DFT results

With HSE06 hybrid DFT, we obtain for Cs$_{2}$ZnCl$_{2}$F$_{3}$ (Cmmm) a bulk modulus of 23 GPa.
With SCAN, we obtain for PtIrNi2Si2 (P3m1) a density of states within about 0.2 eV of the Fermi level of 0.328 states/eV per atom.
With DFT (PBEsol), we obtain for D019 Fe$_{3}$Sn (P6$_{3}$/mmc) (+2.4% (0001) biaxial strain, out-of-plane dimension fixed) (remark: without LO-TO splitting) a top optical phonon of 247 cm⁻¹.
Calculations on super-Cmcm InSb (+2.4% uniaxial deformation along [001]) with DFT (PBEsol) (remark: doubtful) yield an energy relative to the unstrained cell of 3.124 meV/atom.